Computed values

CoNi3Si8 [Pm-3m, no. 221], dilute Mn dopant
functional: r2SCAN meta-GGA
enthalpy of solution of Mn: -0.94 eV
Mn dissolution enthalpy under solute-saturated conditions: -0.15 eV
relaxation volume of the Mn solute: 1.5 Å^3

K2AuZn [R3m]
functional: r²SCAN+rVV10
shear modulus: 4 GPa
elastic modulus: 10 GPa

Mg8Hg3OsS12 [P1, no. 1]
functional: r2SCAN meta-GGA
shear modulus: 18 GPa
elastic modulus: 50 GPa

Rh4ZnAl3 [Pmmm, no. 47]
functional: r2SCAN meta-GGA
calculated band gap: 0.00 eV

TaNb2Mo2 [Cmcm, no. 63]
functional: r2SCAN meta-GGA
volume per atom: 16.9 Å³/atom

SmCu4Ag [F-43m], (111) surface
functional: r2SCAN meta-GGA
specific surface energy: 1.43 J m⁻²

4H-silicon carbide(20-21)
functional: r²SCAN+rVV10
remark: may be polar
specific surface energy: 3.68 J m⁻²
expt.: SiC (hexagonal, P63mc): mean surface energy 3 J/m²

zinc azide(011) [P21/c, no. 14]
functional: r²SCAN+rVV10
specific surface energy: 0.23 J m⁻²

Zn2VO4(110) [Imma, no. 74]
functional: r2SCAN meta-GGA
specific surface energy: 0.96 J m⁻²

ordered Hg0.5Zn0.5SnSb2 [I-4, no. 82]
functional: r²SCAN+rVV10
density: 6.30 g/cm³
formation energy with respect to competing phases: 26 meV/atom
cohesive energy: 2.59 eV/atom
density of states at the Fermi level: 0.00 per eV per atom

Mg3Rh2Al [Fd-3m, no. 227]
functional: r2SCAN meta-GGA
density: 5.08 g/cm³
formation energy with respect to competing phases: 16 meV/atom
cohesive energy: 3.89 eV/atom
density of states at the Fermi level: 0.29 per eV per atom

YTaN2 [Pnma, no. 62]
functional: r2SCAN meta-GGA
bulk modulus: 230 GPa

Y4ThPd15 [P4/mmm]
functional: r2SCAN meta-GGA
formation energy per atom: -0.91 eV/atom

MgCu2-type SrPt2
functional: r2SCAN meta-GGA
density: 13.27 g/cm³
formation energy with respect to competing phases: -74 meV/atom
cohesive energy: 5.33 eV/atom
density of states at the Fermi level: 0.67 per eV per atom
expt.: density 13.65 g/cm³ (Cu2Mg type (C15))

Sc7ZrB16 [P6/mmm]
functional: r2SCAN meta-GGA
calculated band gap: 0.00 eV

hexagonal BTO [P63/mmc, no. 194]
functional: HSE06 hybrid DFT
calculated minimum direct band gap: 3.32 eV
calculated band-gap energy (incl. SOC): 3.32 eV
expt.: BaTiO3 (P4mm): smallest direct gap 3.05 eV (298 K, optical absorption), band gap 3.05 eV (approximate value)